According to DD-r2SCAN, the complex formed by carbon on the oxygen site and silicon on the hafnium site (C_O–Si_Hf) in m-HfO2 (at the O site with 4 Hf neighbors (average distance 2.20 Å), spin moment 1 μB in the +1 charge state and 0 μB in the 0 charge state) (remark: it has rearranged away from the named sites; one charge is never the lowest (negative U); the host also self-traps holes; such barriers missed their lab check, and real ones can be far lower) has a classical h⁺ capture barrier (CCD curve crossing, q_initial = 0) of 1.68 eV and a nonradiative hole capture barrier in the Marcus approximation, charge state 0 before capture of 1.71 eV. According to r²SCAN, the complex formed by boron on the carbon site and magnesium on the silicon site (B_C–Mg_Si) in 4H-SiC [#186] (h site of Si, k site of C, net magnetization 2 μB in the +1 charge state and 1 μB in the 0 charge state, +1 charge state in a metastable structure) (remark: one charge is never the lowest (negative U); such barriers missed their lab check, and real ones can be far lower) has a classical h⁺ capture barrier (CCD curve crossing, q_initial = 0) of 0.04 eV and a nonradiative hole capture barrier in the Marcus approximation, charge state 0 before capture of 0.04 eV. At the DD-r2SCAN level, zinc on the zirconium site (Zn_Zr) in monoclinic ZrO2 [#14] (net spin moment: 1 μB for charge -1, 0 μB for charge -2) (remark: one charge is never the lowest (negative U); the carrier changes its orbital on the way; the host also self-traps holes; from an extrapolated curve; such barriers missed their lab check, and real ones can be far lower) shows a classical h⁺ capture barrier (CCD curve crossing, q_initial = -2) of 0.02 eV. According to r²SCAN, the complex formed by a vacancy on the indium sublattice and a hydrogen interstitial (V_In–H_i) in monoclinic InGaZnO4 [#10] (cations ordered, In site, first shell of 6 O with mean distance 2.19 Å, m_tot = 2 μB at q = +2 and 1 μB at q = +1) (remark: the same atoms are lower as another defect; one vibration describes it poorly; one charge would lose its carrier to a band; such barriers missed their lab check, and real ones can be far lower) has a classical electron capture barrier at charge +2 from the configuration coordinate diagram of 0.09 eV. According to HSE06, a molybdenum interstitial (Mo_i) in α-Al2O3 (net spin moment: 1 μB for charge +1, 0 μB for charge 0) (remark: such barriers missed their lab check, and real ones can be far lower) has a classical electron capture barrier at charge +1 from the configuration coordinate diagram of 0.24 eV and a nonradiative electron capture barrier in the Marcus approximation, charge state +1 before capture of 0.23 eV. At the HISS level, Li on Ga's site next to a vacancy of O in beta-Ga2O3 [C2/m] (on the Ga site with 4 O neighbours at a mean 1.84 Å and the O site with 3 Ga neighbours at a mean 1.91 Å, net spin 2 μB at charge +2 and 1 μB at charge +1) (remark: from an extrapolated curve; such barriers missed their lab check, and real ones can be far lower) shows a classical electron capture barrier at charge +2 from the configuration coordinate diagram of 1.05 eV. According to r²SCAN, the complex formed by magnesium on the gallium site and a vacancy on the gallium sublattice (Mg_Ga–V_Ga) in GaN (M_tot = 0 μ_B at q = 0, M_tot = 1 μ_B at q = -1, metastable state at q = -1) (remark: the spin is unsure; a lower electronic state was found; such barriers missed their lab check, and real ones can be far lower) has a classical electron capture barrier at charge 0 from the configuration coordinate diagram of 0.01 eV, a nonradiative electron capture barrier in the Marcus approximation, charge state 0 before capture of 0.02 eV, a classical h⁺ capture barrier (CCD curve crossing, q_initial = -1) of 0.14 eV and a nonradiative hole capture barrier in the Marcus approximation, charge state -1 before capture of 0.05 eV. At the DD-r2SCAN level, C on O's site in HfZrO4 [Pc] (on the O site with 2 Hf + 2 Zr neighbours at a mean 2.19 Å, net spin 1 μB at charge +3 and 0 μB at charge +2) (remark: it has rearranged away from the named sites; such barriers missed their lab check, and real ones can be far lower) shows a classical electron capture barrier at charge +3 from the configuration coordinate diagram of 0.99 eV and a nonradiative electron capture barrier in the Marcus approximation, charge state +3 before capture of 0.70 eV. At the HSE06 level, tin on the lanthanum site (Sn_La) in hexagonal La2O3 [#164] (M_tot = 0 μ_B at q = +1, M_tot = 1 μ_B at q = 0, metastable state at q = +1) (remark: one charge is never the lowest (negative U); such barriers missed their lab check, and real ones can be far lower) shows a classical electron capture barrier at charge +1 from the configuration coordinate diagram of 0.16 eV and a nonradiative electron capture barrier in the Marcus approximation, charge state +1 before capture of 0.19 eV. According to DD-r2SCAN, gallium on the germanium site (Ga_Ge) in rutile GeO2 (net spin moment: 1 μB for charge 0, 0 μB for charge -1) (remark: the carrier changes its orbital on the way; such barriers missed their lab check, and real ones can be far lower) has a classical electron capture barrier at charge 0 from the configuration coordinate diagram of 1.19 eV. According to HSE06, the complex formed by a bismuth substitutional and a carbon substitutional (Bi_Si–C_Si) in Si (net spin moment: 0 μB for charge +1, 1 μB for charge 0) (remark: from an extrapolated curve; such barriers missed their lab check, and real ones can be far lower) has a classical electron capture barrier at charge +1 from the configuration coordinate diagram of 0.11 eV. According to DD-r2SCAN, silicon on the yttrium site (Si_Y) in cubic Y2O3 (at the Y site with 6 O neighbors (average distance 2.28 Å), spin moment 0 μB in the +1 charge state and 1 μB in the 0 charge state) (remark: one charge is never the lowest (negative U); the carrier changes its orbital on the way; from an extrapolated curve; such barriers missed their lab check, and real ones can be far lower) has a classical electron capture barrier at charge +1 from the configuration coordinate diagram of 0.00 eV.